DFT results

HSEsol run on Fe4CoIr7 in Cmmm (remark: not the ground state) finished: calculated band gap = 0.00 eV